Crystal  Theory  Remark  Result
P-3m1 Ba5Ta4O15(0001) on P41212 TeO2(101)  r2SCAN+rVV10  -  separation work 0.69 J/m²; closest atomic contact across the interface 1.92 Å; interfacial dipole shift -0.93 eV
film of Fm-3m PbSe(100) on I4/m Ba2CaWO6(110)  r2SCAN+rVV10  -  separation work 1.02 J/m²; closest atomic contact across the interface 2.34 Å; interfacial dipole shift 2.16 eV
film of Fm-3m La(100) on Pbam Bi2Al4O9(010)  r2SCAN+rVV10  this method failed a lab check: work of separation  separation work 3.52 J/m²
I4/m Ti5Te4(110) on F-43m BN(110)  r2SCAN+rVV10  this method failed a lab check: work of separation  separation work 0.68 J/m²
Pd(111)–TaN(10−11) (ε-TaN type) interface  r2SCAN+rVV10  this method failed its lab check  ideal work of separation (W_sep) 3.63 J/m²; Wad (capped at 2γ_metal) 3.63 J/m²; angle of contact 23 deg
film of Pbam PbZrO3(001) on F-43m AlP(100)  r2SCAN+rVV10  -  separation work 1.76 J/m²; closest atomic contact across the interface 1.76 Å; interfacial dipole shift -2.09 eV
film of Pbam Pb3O4(100) on F-43m CdS(110)  r2SCAN+rVV10  -  separation work 0.53 J/m²; closest atomic contact across the interface 2.24 Å; interfacial dipole shift -0.49 eV
Pt(111) on LiCl(001) (rock salt structure)  r2SCAN+rVV10  this method failed a lab check: a work of adhesion's change between two substrates  ideal work of separation (W_sep) 0.52 J/m²; Wad (capped at 2γ_metal) 0.52 J/m²; angle of contact 139 deg
film of I-42d AgGaSe2(110) on I-42d CdGeAs2(110)  r2SCAN+rVV10  -  separation work 1.14 J/m²; minimum atom–atom separation across the interface 2.41 Å; potential step due to the interface dipole 0.25 eV
film of Fm-3m Al(100) on Cmcm ScSi(010)  r2SCAN+rVV10  -  separation work 1.80 J/m²; closest atomic contact across the interface 2.62 Å; contact potential difference 1.71 eV
Fm-3m K2PtCl6(111) on Fm-3m HfO2(111)  r2SCAN+rVV10  -  separation work 0.40 J/m²; closest atomic contact across the interface 3.03 Å; interfacial dipole shift -0.76 eV
CuPd(110)–sinoite-type Si2N2O(110) interface  r2SCAN+rVV10  this method failed its lab check  ideal work of separation (W_sep) 1.94 J/m²; Wad (capped at 2γ_metal) 1.94 J/m²; angle of contact 90 deg
film of Pnnm CuSe2(101) on P42/mnm TiO2(110)  r2SCAN+rVV10  this method failed a lab check: work of separation  separation work 0.33 J/m²
I41/amd YSi2(103) on P42/mnm MgF2(100)  r2SCAN+rVV10  this method failed a lab check: work of separation  separation work 0.60 J/m²
Al(111) on Si-ended La2SiO5(010) (X1 oxyorthosilicate structure)  r2SCAN+rVV10  this method failed its lab check  ideal work of separation (W_sep) 0.83 J/m²; Wad (capped at 2γ_metal) 0.83 J/m²; angle of contact 101 deg
P63/mcm Mn5Ge3(0001) on P42/nmc ZrO2(101)  r2SCAN+rVV10  this method failed a lab check: work of separation  separation work 1.22 J/m²